Computed values

formula  system  theory  r(F-Ni) at the TS, bond formed [Å]  r(S-O) at the TS, bond formed [Å]  interatomic S-F distance in the activated complex (bond cleaved by the reaction) [Å]  lower bound on the imaginary frequency of the transition state [cm-1]
bare NiO(100)  ligand transfer O* + SF4 → O-SF3* + F*, which hands F to a top Ni atom (originally bonded to 5 O), 1.38 nm² cell  r²SCAN+rVV10  1.85  1.62  2.51  151